Calculated properties

At the PET-OMat-S (machine-learned potential) level, neutral interstitial H in RuIn2 (Fddd) (24-atom cell, In-rich) shows an E_form of 0.37 eV.